Compound; Symmetry; System; measured; Theory; Remark; Energy of formation [eV/atom]
ZnSc6Sb2; P-62m; -; -; SG4; -; -0.62
SnV2HfS8; Pm; 2D sheet, layer number N = 1; -; BEEF-vdW; -; -0.86
BaTaSbO6; P312; -; -; r2SCAN meta-GGA; -; -2.69
Bi2SnGa2; I4/mmm; -; -; DFT (PBEsol); -; 0.08
VTaB3; Cmcm; -; -; OFR2; doubtful: it includes the strain energy of another functional's geometry; -0.76
Ga3InZn2Mg12; P-6; -; -; vdW-DF-C09; doubtful: it includes the strain energy of another functional's geometry; -0.12
Cu4BaP2; C2/m; -; -; DFT-LDA; -; -0.43
AuRb3KBr2Cl; Pm; -; -; rVV10; doubtful: it includes the strain energy of another functional's geometry; -1.60
Sc8AlIn3Se4; R-3m; -; -; SevenNet-l3i5 (machine-learned potential); -; -0.96
AlNi2Ti2; P4/mbm; -; -; DFT (PBEsol); -; -0.53
Pb4Ru2CaSrO12; P-1; -; -; r2SCAN meta-GGA; -; -1.61
Rb2BaCd2Se3S; Cm; -; -; DFT (PBEsol); -; -1.13
InAuMgCa; Cmc21; -; -; DFT (PBEsol); -; -0.59
MoWTa2C4; P3m1; -; -; SG4; doubtful: it includes the strain energy of another functional's geometry; -0.23
Y2ScTi3Pt3; Amm2; -; -; DFT (PBEsol); -; -0.81
Ga2Ti3O; P4132; -; -; DFT (PBEsol); -; -1.32
Ga2Co2Y; I4/mmm; -; -; HSE06 hybrid DFT; doubtful: it includes the strain energy of another functional's geometry; -0.22
Ni2ZrCaSb2; R3m; -; -; DFT (PBEsol); -; -0.76
BiSn4AsP; P21/m; -; -; DFT (PBEsol); -; -0.02
ZnBaSe2; Pnma; -; -; r2SCAN meta-GGA; -; -1.56
TaMoReS6; Cm; -; -; r2SCAN+D3(BJ); -; -1.05
RhPtPd4; C2/m; -; -; HSE06 hybrid DFT; doubtful: it includes the strain energy of another functional's geometry; 0.09
rutile TiO2; P42/mnm; -; formation enthalpy = -944 kJ/mol, or -3.261 eV/atom (rutile, 298 K); r2SCAN meta-GGA; -; -3.36
Zn6Zr5Y; Immm; -; -; r2SCAN+SOC; doubtful: it includes the strain energy of another functional's geometry; -0.31
ZnAl2Se2S2; P-42m; -; -; DFT (PBEsol); -; -0.89
Zr2FeIn; P4/mmm; -; -; HSE06 hybrid DFT; doubtful: it includes the strain energy of another functional's geometry; -0.14
Cd5STe4; C2/m; -; -; r2SCAN meta-GGA; -; -0.44
EuCa3Ge2As4; Cm; -; -; DFT (PBEsol); -; -0.84
Hf3Y3La; Amm2; -; -; r2SCAN meta-GGA; -; 0.16
Sn2Co4ScGe4; I-42m; -; -; DFT-LDA; doubtful: it includes the strain energy of another functional's geometry; -0.28
Sn3Cu2Zn2SiP8; C2; -; -; WC; doubtful: it includes the strain energy of another functional's geometry; -0.08
IrCo5; Cm; -; -; HSE06 hybrid DFT; doubtful: it includes the strain energy of another functional's geometry; -0.01